DFT (LDA) run on Li3Sb (Fm-3m), +0.8% biaxial strain in the (001) plane finished: hole mass (harmonic mean over directions) = 0.276 m_e, energy relative to the unstrained cell = 0.311 meV/atom, mean in-plane stress, positive in tension = 0.391 GPa
DFT-PBEsol run on HgMgS2 (R3m) finished: hole mass (harmonic mean over directions) = 0.265 m_e, shear modulus (Hill average) = 16.51 GPa, Young's modulus (Hill average) = 45.27 GPa, elastic constant C11 = 88.88 GPa, elastic constant C12 = 49.70 GPa
DFT (LDA) run on YTaS4 (P2/c, #13) finished: hole mass (harmonic mean over directions) = 0.395 m_e
WC run on InAl2P2As (P3m1, #156) finished: hole mass (harmonic mean over directions) = 0.219 m_e
GLLB-SC run on ScAgSe2 (P-3m1, #164), +1.5% biaxial strain in the (0001) plane finished: hole mass (harmonic mean over directions) = 0.307 m_e
mBJ run on α-quartz silica, +2% biaxial strain in the (0001) plane (remark: doubtful) finished: hole mass (harmonic mean over directions) = 4.133 m_e
DFT-PBEsol run on In2AlN3 (P-3m1), +2.4% uniaxial strain along [0001], other dimensions held finished: hole mass (harmonic mean over directions) = 0.653 m_e, energy relative to the unstrained cell = 8.123 meV/atom, uniaxial stress, positive in tension = 9.702 GPa
DFT-PBE run on zinc-blende AlAs (F-43m), -1% biaxial strain in the (111) plane finished: hole mass (harmonic mean over directions) = 0.242 m_e, energy relative to the unstrained cell = 2.297 meV/atom, mean in-plane stress, positive in tension = -1.582 GPa